First-principles data

We ran HSE on a pair made of Hf-site Nb and Hf-site In in monoclinic HfO2 (P21/c) (total magnetization (μB): 0 for q = 0, 1 for q = -1) (remark: such barriers missed their lab check, and real ones can be far lower) and found that its classical electron trapping barrier from configuration-coordinate potential energy curves, defect charge 0 before capture is 0.17 eV and its electron capture barrier from Marcus theory (initial charge state 0) is 0.17 eV.
We ran DD-r²SCAN on a pair made of a Ga vacancy defect and Ga-site Zr in beta-Ga2O3 (C2/m) (Ga sites: CN = 4 to O, d_avg = 1.84 Å, and CN = 4 to O, d_avg = 1.84 Å, M = 2 μB (q = 0), 1 μB (q = -1)) (remark: it has rearranged away from the named sites; one charge is never the lowest (negative U); the host also self-traps holes; from an extrapolated curve; such barriers missed their lab check, and real ones can be far lower) and found that its classical hole capture barrier at charge -1 from the configuration coordinate diagram is 0.40 eV.
When a pair made of Ga-site B and N-site As in alpha-GaN (total magnetization (μB): 0 for q = +2, 1 for q = +1) is calculated with DD-r²SCAN (remark: one vibration describes it poorly; such barriers missed their lab check, and real ones can be far lower), the classical hole capture barrier at charge +1 from the configuration coordinate diagram is 0.01 eV.